Simulation summary

When a wurtzite-phase Al0.67Sc0.33N(0001) layer between two platinum (111) contacts held at the same potential (8 cation planes thick, ordered alloy with zigzag chains of the rarer cation, fcc Pt strained to fit the film, single domain, with 1 N added for each outermost cation at its top interface) is calculated with LDA on r2SCAN+rVV10 geometries (remark: not checked against measurements; an interface reacted; such voltages were far off in lab checks, mostly with the wrong sign), the built-in voltage Vbi (top minus bottom electron barrier, D = 0) is 0.05 V. We ran r2SCAN+rVV10 on the etch step (*O)3SiH + HF(g) + HF(g) → (*O)2SiHF + *OH + HF(g) (HF breaking the Si-O back bond, with a second HF as the proton's relay) on α-cristobalite SiO2(101) with 4.9 Si-H per nm² (cell area 1.63 nm²) and found that its Si-F distance at the transition state (a bond that the reaction forms) is 1.94 Å, its F-H distance at the transition state (a bond that the reaction forms) is 1.11 Å, its O-H distance at the transition state (a bond that the reaction forms) is 1.10 Å, its F-H distance at the transition state (a bond that the reaction breaks, shorter of two) is 1.17 Å, its F-H distance at the transition state (a bond that the reaction breaks, longer of two) is 1.29 Å and its silicon–oxygen separation in the transition state for the bond that breaks is 1.77 Å. We ran transition-state theory on r2SCAN-D4//PBE0-D3(BJ) with Lindemann falloff on the gas-phase reaction Al(C2H5)2(dmap) → Al(CH3N(CH2)CH2CH(CH3)O)(C2H5) + C2H6 (dmap: 1-dimethylamino-2-propoxide) (remark: the same calculation in ωB97M-V missed its lab check on main-group rates) and found that its log10 of the first-order rate constant in s⁻¹ at 300 °C under 100 Pa of N2 is -5.9. When a Pca2_1 Hf0.5Zr0.5O2(001) ferroelectric capacitor with RhAl(110) top and bottom electrodes in short circuit (8 cation planes thick, ordered alloy, CsCl-type RhAl strained to fit the film, abrupt single-domain model, polarization counted from cubic fluorite, polarized from bottom to top, with one O moved from the film's outermost layer into the electrode at the top interface, one per 79 Å², neutral cell) is calculated with r2SCAN+rVV10 (remark: not checked against measurements; an electrode reconstructed; the defect is spread over several sites), the nearest Zr-to-vacancy distance (relaxed) is 2.16 Å, the nearest Rh-to-vacancy distance (relaxed) is 1.69 Å, the nearest O-to-vacancy distance (relaxed) is 2.44 Å, the nearest Hf-to-vacancy distance (relaxed) is 1.91 Å, the nearest Al-to-vacancy distance (relaxed) is 2.50 Å and the distance from the moved O to the nearest Rh (after relaxation) is 2.17 Å. We ran r2SCAN-D4//ωB97X-D3(BJ) on the gas-phase dissociative electron attachment e⁻ + HfCp(OH)3 → Hf(OH)3 + Cp⁻ (remark: not checked against measurements) and found that its thermochemical reaction threshold ΔE(0 K) is 2.27 eV. When a Ga atom (bonded to 6 O; 3.55 Å from the defect) at interstitial H (charge -1; as H on metal; nearest metals Zn at 1.8 Å, In at 1.8 Å, Ga at 2.5 Å, Ga at 3.1 Å and In at 3.2 Å) in amorphous In-Ga-Zn oxide (In:Ga:Zn = 2:2:1) is calculated with r2SCAN (remark: such values missed their lab check; a learned potential made the glass; usually not the lowest form at this charge), the ⁷¹Ga quadrupole coupling C_Q (eQV_zz/h) is -22.7 MHz and the quadrupole asymmetry parameter η is 0.18. When the reaction MoCl5 → MoCl4* + Cl* at a full inhibitor layer of aniline (bound by aniline + OH* → C6H6N* + H2O; 3.9 per nm²), less one molecule per cell, on amorphous Ta2O5 with 4.7 OH per nm² (1.27 nm² cell) is calculated with HSE06-D3(BJ)//r2SCAN+rVV10 (remark: not checked against measurements; an unconfirmed saddle; one patch of a glass that a learned potential made; the adsorbed precursor is ionized, so this holds only at about one per cell; the slab has a lower form), the activation barrier relative to the adsorbed state is 0.60 eV. We ran rev-vdW-DF2 on the BHBr2 adsorbate on Mo(110) (remark: some starts fell apart, so it may be short-lived) and found that its ΔE_ZPE upon adsorption is -0.01 eV, its net atoms-in-molecules (AIM) charge of the adsorbate is -0.81 e, its ΔΦ upon adsorption (1 adsorbate per 1.12 nm²) is -0.24 eV and its highest-frequency harmonic mode of the adsorbate is 1936 cm^-1. We ran HSE06-D3(BJ)//r2SCAN+rVV10 on the etch step (*Si)2(*SiH)SiH + HF(g) + H2O(g) → (*Si)(*SiH)SiHF + *SiH + H2O(g) (HF breaking the Si-Si back bond, with H2O as the proton's relay) on Si(100)-(2×1) passivated with one H per dimer atom (two per dimer) (1.18 nm² supercell) (remark: not checked against measurements) and found that its total adsorption energy of both molecules before reaction, negative if bound is -0.68 eV, its reaction energy at infinite separation of both reactants and products is -0.32 eV, its E(adsorbed products) − E(separated reactants) is -0.64 eV and its desorption energy of the volatile product is 0.31 eV. We ran r2SCAN+rVV10 on ZrO2 in the tetragonal P42/nmc structure with Er replacing 18.8% of the cations, charge-balanced by vacancies on 4.69% of the O sites (fully relaxed Zr26Er6O61 supercell, one special quasi-random structure) (remark: nearer to cubic than to tetragonal) and found that its average Born effective charge of Er is 3.96 e, its average Born effective charge of Zr is 5.36 e and its average Born effective charge of O is -2.67 e. When Hf on Si's site next to P on Si's site in beta-Si3N4 (space group P63/m) (charge -3, C1 symmetry) is calculated with HSE06 at r2SCAN's lattice (remark: further local modes may be missing), the average distance between the defect P atom and 2 neighboring N atoms is 1.832 Å. We ran PBEsol on HSE06 geometries on a vacancy on the gallium sublattice paired with tungsten incorporated on the indium sublattice in monoclinic IGZO (space group P2/m) (Ga/Zn row ordering, q = +1, S = 1/2, In site (6 × O, mean distance 2.19 Å), ~C1 symmetry) (remark: not fully relaxed) and found that its spin population summed over all Ga atoms is -0.01 electrons, its spin population summed over all In atoms is 0.00 electrons, its spin population summed over all O atoms is 0.92 electrons, its spin population summed over all W atoms is 0.00 electrons and its spin population summed over all Zn atoms is 0.09 electrons. We ran r2SCAN on a Ga atom (neighbours O at 1.81, 1.82, 1.85 and 1.89 Å; nearest metal Ga at 2.99 Å; 2.25 Å from the defect) at interstitial H (charge 0; as H on metal; nearest metals In at 2.0 Å, In at 2.2 Å, Ga at 2.3 Å, In at 2.5 Å and In at 3.3 Å) in amorphous phase of In-Ga-Zn-O with 4:2:3 cation stoichiometry (remark: a learned potential made the glass; this method's Ga and In couplings were 30 to 70% too small in two measured radicals; the isotropic part lacks core polarization; this form is never the stable one in HSE06) and found that its isotropic hyperfine parameter for ⁶⁹Ga is -40.1 MHz, its ⁶⁹Ga principal HFCC (smallest in magnitude) is -38.3 MHz, its ⁶⁹Ga hyperfine principal value (intermediate in magnitude) is -40.1 MHz and its ⁶⁹Ga hyperfine coupling Azz (largest-magnitude principal value) is -41.9 MHz. When a Ga dangling bond with two As and one O back-bond near the Al2O3/Ga-terminated GaAs(001) interface (0.5 Å into the GaAs from interface 2, the lower cation-terminated (001) face of GaAs against Al2O3, total charge 0, reaction: Ga• + H2O → Ga-OH + H) is calculated with LC-ωPBE + transition-state theory with a kT/h prefactor (remark: one path at one site in one model; the released atom ends up bonded, not free; the products have a lower arrangement; not checked against measurements), the log10 kr (s⁻¹, ZPE-corrected, T = 125 °C) is 2.6 and the log10 kr (s⁻¹, ZPE-corrected, T = 400 °C) is 7.1. When hydrogen at an interstitial site paired with a vacancy on the nitrogen sublattice in gallium(III) nitride (charge 0, Cs symmetry, local vibrational mode: the 2nd highest of 3, a bend or wag of H across its bonds to Ga and Ga) is calculated with r2SCAN, the wave number within the harmonic approximation is 855 cm^-1. When the gas-phase reaction HfCl3(NHEt) → HfCl3 + NHEt is calculated with ωB97M(2)//PBE0-D3(BJ) (remark: not checked against measurements), the reaction enthalpy for bond cleavage at 298 K is 429.6 kJ mol⁻¹. When rock-salt YS (space group Fm-3m) (r2SCAN structure) is calculated with HSE06, the Sharvin conductance per unit area through the (001) plane is 0.701 ×10¹⁵ S/m², the Sharvin conductance per unit area through the (110) plane is 0.756 ×10¹⁵ S/m² and the Sharvin conductance per unit area through the (111) plane is 0.776 ×10¹⁵ S/m². We ran r2SCAN + Landauer transport on the Σ5 (310)[001] symmetric tilt GB in CsCl-type RuAl with Mg on Ru sites (solute coverage 3.55 atoms/nm²) (remark: this method missed its lab check on pure metals' clean boundaries; may not be converged) and found that its increase in resistance-area product over the clean boundary is -0.23 fΩ m², its resistance-area product is 2.16 fΩ m², its average probability of electron reflection is 73.9 % and its Landauer conductance per unit cross-sectional area is 0.3419 ×10¹⁵ S/m². We ran r2SCAN with spin–orbit coupling + Boltzmann transport with a constant mean free path on tetragonal Ca5Ge3 (space group I4/mcm) (crystal structure from r2SCAN) (remark: the same calculation in r2SCAN missed its lab check; the structure isn't fully relaxed; its Fermi surface is small, so slight doping could change this greatly) and found that its 1/(e·abs(mean RH)) at 295 K is 0.418 ×10²² cm⁻³ and its Hall mobility per nm of mean free path at 295 K is 0.856 cm2/V·s. When HF/Ge(100) at a coverage of 4.7 HF per nm², starting from the clean p(2×2) buckled-dimer surface (1.28 nm² supercell) is calculated with r2SCAN+rVV10 (remark: a rebuilt layer, which a real surface needn't reach), the mean net atomic charge (Bader) before modification, surface Ge that gains 1 added H neighbours is 0.07 e, the mean net atomic charge (Bader) after modification, surface Ge with 1 added H neighbours is 0.34 e, the mean d(Ge–Ge) of intact back bonds, pre-modification, surface Ge receiving 1 added H is 2.499 Å and the mean Ge–Ge back-bond length after modification, intact back bonds of surface Ge bonded to 1 added H is 2.455 Å. When Ru2B3 (space group P63/mmc) is calculated with PBEsol + Boltzmann transport (remark: the same calculation in r2SCAN missed its lab check), the phonon-limited electrical resistivity along a at 295 K is 4.31 uOhm cm, the electrical resistivity due to phonon scattering at 295 K, current along c is 8.17 uOhm cm and the direction-averaged phonon-limited resistivity at 295 K is 5.12 uOhm cm. We ran HSE06 ΔSCF on r2SCAN+rVV10 geometries on a surface Hf atom (bonded to 5 O, and to F of the adsorbate; 1.3 Å below the adsorbate-free surface's top heavy atom) beside reacted F2 (split into 2 × F (on Hf)) on non-crystalline HfO2 carrying 6.7 OH per nm² of surface (coverage 0.84 × 10¹⁴ cm⁻²) (remark: its lab check passed, but had no case like this; one small patch, and a learned potential made the glass; other products may be lower; less sure for a transition metal in a compound) and found that its EB(Hf 4f7/2) − EB(substrate Hf 4f7/2) is 0.92 eV. When the aqueous cleavage of the B-O bond of [B(OH)3-OSiH3]⁻ (a cluster model of borosilicate glass) by F⁻ (dissociative reaction path, 1 M etchant, 3 added explicit waters) is calculated with B3LYP-D4/C-PCM (remark: this method missed its lab check; continuum solvation is poor at so high a charge), the G(top) − G(bottom) at 25 °C for the two points that set the ωB97M-V barrier is 57.8 kJ mol⁻¹. We ran DD-RSH-CAM on nitrogen incorporated on the selenium sublattice in orthorhombic germanium monoselenide (remark: not converged with the cell's size; a charge may not be stable; this method missed its lab check on levels) and found that its emission FWHM at 300 K for electron capture in charge state 0 is 0.33 eV. When the reaction Ru(EtCp)(dmpd)* + O* → Ru(CH3C(CH2)CC(CH2)CH3)(EtCp)* + OH* on Ru(10-11) (dmpd: 2,4-dimethylpentadienyl) is calculated with harmonic transition-state theory on r2SCAN+rVV10//rev-vdW-DF2 (remark: the same calculation in rev-vdW-DF2 missed its lab check on barriers), the base-10 logarithm of the per-site forward rate constant in s⁻¹ at 200 °C and unit coverages is -4.3, the base-10 logarithm of the per-site forward rate constant in s⁻¹ at 300 °C and unit coverages is -1.2, the base-10 logarithm of the per-site forward rate constant in s⁻¹ at 400 °C and unit coverages is 1.0 and the lg(k_rev/s⁻¹) at 300 °C, site-normalised, unit coverages is -25.7. We ran BEEF-vdW on rev-vdW-DF2 geometries on an ordered monolayer of the sulfonic acid C6H6O3S (R-SO3H → RSO3* + H*, R = phenyl, H* on a surface anion) on bare anatase TiO2(101) slab (2.58 × 10¹⁴ molecules/cm², 1 per cell) (remark: not checked against measurements) and found that its average reaction energy per adsorbate (uncoated surface and gas as reference, negative = favourable) is -1.51 eV. We ran PBE0-D3(BJ) on gaseous [InEtCl2]2 and found that its dipole moment μ is 0.05 D, its HOMO level is -8.00 eV, its calculated ΔE_HOMO-LUMO is 6.44 eV, its E_ZPE is 354.6 kJ mol⁻¹, its standard molar entropy at 298 K is 581 J/(mol K) and its harmonic wavenumber of the strongest infrared band is 231 cm^-1. When zinc blende Zn0.67Mg0.33O doped with Y on 4.17% of cation sites, charge-compensated by cation vacancies on 2.08% of cation sites (fully relaxed Zn29Mg16Y2O48 supercell, one special quasi-random structure) is calculated with r2SCAN (remark: not checked against measurements), the a-axis lattice parameter is 4.573 Å. When the dipolar dissociation (DD) channel e⁻ + SeH(SH) → [SH]⁻ + [SeH]⁺ + e⁻ (gas phase) is calculated with ωB97M-V//ωB97X-D3(BJ) (remark: not checked against measurements), the thermochemical reaction threshold ΔE(0 K) is 9.83 eV. When HfCl4 adsorbed on a full inhibitor layer of acetic acid (bound by AcOH + OH* → C2H3O2* + H2O; 5.6 per nm²) on Cu2O(100) with 5.6 bridging OH per 100 Å² (model for the native oxide on copper) (1.43 nm² slab cell, gas phase at 10 Pa) is calculated with transition-state theory on HSE06-D3(BJ)//r2SCAN+rVV10 (remark: not checked against measurements; with estimated vibrations), the log10 of the equilibrium fractional coverage by the intact molecule at 250 °C, ignoring reactions is 0.0. When (cyclopentadienyl)trimethoxohafnium adsorbed on non-crystalline Al2O3 with 7.2 surface OH groups per square nanometer (1.11 nm² slab cell, gas phase at 10 Pa) is calculated with transition-state theory on HSE06-D3(BJ)//r2SCAN+rVV10 (remark: not checked against measurements; one patch of a glass that a learned potential made; the slab has a lower form), the log10 of the equilibrium fractional coverage by the intact molecule at 250 °C, ignoring reactions is -0.9. When the gas-phase reaction GeCl3(NH2) → GeCl2(NH2) + Cl is calculated with a collision-limit estimate on CCSD(T)//PBE0-D3(BJ) (remark: not checked against measurements), the upper-bound log10 k(p→∞) at 200 °C, with k in s⁻¹ is -24.7, the upper-bound log10 k(p→∞) at 300 °C, with k in s⁻¹ is -17.4 and the upper-bound log10 k(p→∞) at 400 °C, with k in s⁻¹ is -12.3.